{"formula": "Sc₂Si₃", "sg": "No. 43", "xc": "r²SCAN", "percent change in lattice parameter a per 1% change in volume": 0.30, "percent change in lattice parameter b per 1% change in volume": 0.35, "Δc/c (%) per 1% ΔV/V": 0.35}
{"formula": "Sr₂Si₅N₈", "sg": "No. 31", "xc": "r²SCAN", "percent change in lattice parameter a per 1% change in volume": 0.33, "percent change in lattice parameter b per 1% change in volume": 0.38, "Δc/c (%) per 1% ΔV/V": 0.29}
{"formula": "Gd₂Ni₂O₅", "sg": "No. 123", "xc": "r2SCAN+U", "percent change in lattice parameter a per 1% change in volume": 0.23, "Δc/c (%) per 1% ΔV/V": 0.55}
{"formula": "RbMg(CO₃)F", "sg": "No. 189", "xc": "r²SCAN", "percent change in lattice parameter a per 1% change in volume": 0.26, "Δc/c (%) per 1% ΔV/V": 0.48}
{"formula": "BaRuO₄", "sg": "No. 14", "xc": "r²SCAN", "percent change in lattice parameter a per 1% change in volume": 0.29, "percent change in lattice parameter b per 1% change in volume": 0.34, "Δc/c (%) per 1% ΔV/V": 0.25}
{"formula": "BiCuOTe", "sg": "P4/nmm", "xc": "r²SCAN", "percent change in lattice parameter a per 1% change in volume": 0.27, "Δc/c (%) per 1% ΔV/V": 0.47}
{"formula": "Er5Sb3", "sg": "P63/mcm", "xc": "r2SCAN+rVV10", "percent change in lattice parameter a per 1% change in volume": 0.29, "Δc/c (%) per 1% ΔV/V": 0.42}
{"formula": "N₂H₉InP₂O₈", "sg": "No. 43", "xc": "r²SCAN", "percent change in lattice parameter a per 1% change in volume": 0.15, "percent change in lattice parameter b per 1% change in volume": 0.50, "Δc/c (%) per 1% ΔV/V": 0.35}